First-principles data

Formula	Case	Method	Remark	Result
gaseous CHF2	name: difluoromethyl radical	ωB97M-V//ωB97X-D3(BJ)	-	change in the cation's energy on relaxing from the neutral's geometry -1.40 eV
gaseous Ru(CO)(PMe3)	name: carbonyl(trimethylphosphine)ruthenium	ωB97M-V//ωB97X-D3(BJ)	a ground state's spin is unsure	change in the cation's energy on relaxing from the neutral's geometry -0.25 eV; change in the anion's energy on relaxing from the neutral's geometry -0.21 eV
gaseous B(SiH3)	name: (silyl)boron	ωB97M-V//ωB97X-D3(BJ)	a structure keeps a stray imaginary mode	change in the cation's energy on relaxing from the neutral's geometry -0.25 eV; change in the anion's energy on relaxing from the neutral's geometry -0.16 eV
gaseous Sn(iPr)(NMe2)2	name: bis(dimethylamido)(isopropyl)tin	ωB97M-V//ωB97X-D3(BJ)	-	change in the cation's energy on relaxing from the neutral's geometry -0.76 eV; change in the anion's energy on relaxing from the neutral's geometry -0.57 eV
gaseous Re(NMe2)	name: (dimethylamido)rhenium	ωB97M-V//ωB97X-D3(BJ)	a ground state's spin is unsure	change in the cation's energy on relaxing from the neutral's geometry -0.03 eV
gaseous TaClBr	name: bromochlorotantalum	ωB97M-V//ωB97X-D3(BJ)	a ground state's spin is unsure	change in the cation's energy on relaxing from the neutral's geometry -0.42 eV; change in the anion's energy on relaxing from the neutral's geometry -0.02 eV
gaseous AlMe2(NHtBu)	name: (tert-butylamido)dimethylaluminium	ωB97M-V//ωB97X-D3(BJ)	-	change in the cation's energy on relaxing from the neutral's geometry -0.55 eV
gaseous TeH	name: tellurium monohydride	ωB97M-V//ωB97X-D3(BJ)	-	change in the cation's energy on relaxing from the neutral's geometry 0.00 eV; change in the anion's energy on relaxing from the neutral's geometry 0.00 eV
gaseous SiMe2I	name: iododimethylsilicon	ωB97M-V//ωB97X-D3(BJ)	-	change in the cation's energy on relaxing from the neutral's geometry -1.01 eV; change in the anion's energy on relaxing from the neutral's geometry -0.82 eV
gaseous Ga(NEtMe)2	name: bis(ethylmethylamido)gallium	ωB97M-V//ωB97X-D3(BJ)	-	change in the cation's energy on relaxing from the neutral's geometry -1.33 eV; change in the anion's energy on relaxing from the neutral's geometry -0.60 eV
gaseous SnCl(OH)2	name: chlorodihydroxotin	ωB97M-V//ωB97X-D3(BJ)	-	change in the cation's energy on relaxing from the neutral's geometry -1.03 eV; change in the anion's energy on relaxing from the neutral's geometry -0.86 eV
gaseous HfCp2(OH)	name: bis(cyclopentadienyl)(hydroxo)hafnium	ωB97M-V//ωB97X-D3(BJ)	-	change in the cation's energy on relaxing from the neutral's geometry -0.08 eV
gaseous SiClBr	name: bromochlorosilylene	ωB97M-V//ωB97X-D3(BJ)	-	change in the cation's energy on relaxing from the neutral's geometry -0.42 eV; change in the anion's energy on relaxing from the neutral's geometry -0.27 eV
gaseous SiHMeCl2	name: dichloro(methyl)silane	ωB97M-V//ωB97X-D3(BJ)	-	change in the cation's energy on relaxing from the neutral's geometry -0.55 eV
gaseous SiS	name: silicon monosulfide	ωB97M-V//ωB97X-D3(BJ)	-	change in the cation's energy on relaxing from the neutral's geometry -0.26 eV; change in the anion's energy on relaxing from the neutral's geometry -0.13 eV
gaseous ZrCl(OH)	name: chloro(hydroxo)zirconium	ωB97M-V//ωB97X-D3(BJ)	a ground state's spin is unsure; not a one-electron transition, so may not be a spectrum's first strong band	change in the cation's energy on relaxing from the neutral's geometry -0.24 eV
gaseous SbH2F	name: fluorodihydridoantimony	ωB97M-V//ωB97X-D3(BJ)	-	change in the cation's energy on relaxing from the neutral's geometry (the cation is rearranged) -0.93 eV
gaseous InCl2(NEt2)	name: dichloro(diethylamido)indium	ωB97M-V//ωB97X-D3(BJ)	the ion is at best metastable	change in the cation's energy on relaxing from the neutral's geometry -0.59 eV
gaseous Pb(OH)3	name: trihydroxolead	ωB97M-V//ωB97X-D3(BJ)	-	change in the cation's energy on relaxing from the neutral's geometry -0.99 eV; change in the anion's energy on relaxing from the neutral's geometry -0.69 eV
gaseous SiMe2(NHMe)	name: dimethyl(methylamido)silicon	ωB97M-V//ωB97X-D3(BJ)	-	change in the cation's energy on relaxing from the neutral's geometry -1.14 eV; change in the anion's energy on relaxing from the neutral's geometry -0.61 eV
gaseous SF4	name: sulfur tetrafluoride	ωB97M-V//ωB97X-D3(BJ)	-	change in the cation's energy on relaxing from the neutral's geometry -1.03 eV
gaseous AuMe(CNMe)	name: methyl(methyl isocyanide)gold	ωB97M-V//ωB97X-D3(BJ)	-	change in the cation's energy on relaxing from the neutral's geometry -0.19 eV
gaseous RuCp	name: (cyclopentadienyl)ruthenium	ωB97M-V//ωB97X-D3(BJ)	-	change in the cation's energy on relaxing from the neutral's geometry -0.09 eV
gaseous SeS2	name: selenium disulfide	ωB97M-V//ωB97X-D3(BJ)	spin-contaminated	change in the cation's energy on relaxing from the neutral's geometry (the cation is rearranged) -1.03 eV; change in the anion's energy on relaxing from the neutral's geometry -0.11 eV